HBr adsorbed on the hydroxylated (0001) surface of α-Al2O3 carrying 5.1 terminal and 5.1 bridging OH per nm², intact molecule, surface coverage 0.73 nm^-2
functional: r2SCAN+rVV10
remark: not checked against measurements; at best metastable, as a reacted form is lower in r2SCAN+rVV10
E_ads (negative for stable adsorption): -0.29 eV

a-In–Ga–Zn–O with cation ratio In:Ga:Zn = 10:1:1, O atom (bonded to 3 In; 3.56 Å from the defect) at an O vacancy with one H 3.6 Å away (charge -1; as H on metal; the missing O was bonded to 3 In and 1 Zn; the metals nearest to the vacant site are In at 1.7 Å, In at 2.0 Å, In at 2.3 Å, In at 3.5 Å and In at 3.9 Å)
functional: DFT (r2SCAN)
remark: not checked against measurements; a learned potential made the glass; it may ionize in a larger cell; metals trap two of the electrons, and in HSE06 such forms are almost never as stable as charge +1; without the cell's charged background, about 0.2 eV higher per unit of positive charge; with the core hole its sign may differ
initial-state O 1s core-level binding energy shift relative to the O average in the defect-free film: -0.62 eV
O 1s binding energy shift without final-state effects, relative to the same atom in the absence of the defect: 0.05 eV

ordered Hf0.5Zr0.5O2 in P-1, No. 2, substitutional K on the Hf site (KHf), ordered phase of the alloy
functional: hybrid DFT (HSE06)
remark: the host's gap may be too narrow
(+/−) defect level above the top of the valence band: 1.32 eV
(+/−) defect level below the bottom of the conduction band: 4.12 eV
(−/3−) defect level above the top of the valence band: 1.70 eV
(−/3−) defect level below the bottom of the conduction band: 3.75 eV

MeOH adsorbed on bare 4H-SiC(11-20), intact molecule, surface coverage 0.93 nm^-2
functional: ωB97M-V//r2SCAN+rVV10
remark: the same calculation in r2SCAN+rVV10 missed its lab check; at best metastable, as a reacted form is lower in r2SCAN+rVV10
E_ads (negative for stable adsorption): -1.79 eV